DFT-HSE06 run on monoclinic ZrO2 (P21/c), Mg on Zr's site next to N on O's site, charge 0, spin 1/2, on the O site with 3 Zr at a mean 2.09 Å, about C1 symmetry, nucleus: Zr with 6 O at 2.11 to 2.22 Å and 1 N at 2.24 Å, 2.24 Å from the atom with the most spin (remark: the isotropic part lacks core polarization) finished: ⁹¹Zr anisotropic hyperfine coupling constant b (A∥ = a + 2b) = 0.71 MHz